DFT results

When PtTi (No. 62) is calculated with rVV10 (remark: doubtful: it includes the strain energy of another functional's geometry), the energy relative to the P213 structure is -100.7 meV/atom.

We ran RPA@r2SCAN on nickel germanide (NiGe) (No. 216) and found that its energy relative to the P213 structure is 538.0 meV/atom.

When VSi (No. 225) is calculated with WC (remark: doubtful: it includes the strain energy of another functional's geometry), the energy relative to the P213 structure is 474.5 meV/atom.

When SrPtPb (No. 194) is calculated with SCAN+rVV10 (remark: doubtful: it includes the strain energy of another functional's geometry), the energy relative to the P213 structure is -20.73 meV/atom.

We ran PBEsol on RuGe (No. 194) (started as wurtzite) and found that its energy relative to the P213 structure is 602.8 meV/atom.

We ran HSEsol on PtSbSe (No. 31) (remark: doubtful: it includes the strain energy of another functional's geometry) and found that its energy relative to the P213 structure is 32.81 meV/atom.

When CO (F-43m) is calculated with MACE-MPA-0 (machine-learned potential) (remark: doubtful: it includes the strain energy of another functional's geometry), the energy relative to the P213 structure is 2586 meV/atom.

We ran HSE06 on RhSn (No. 221) (remark: doubtful: it includes the strain energy of another functional's geometry) and found that its energy relative to the P213 structure is 163.2 meV/atom.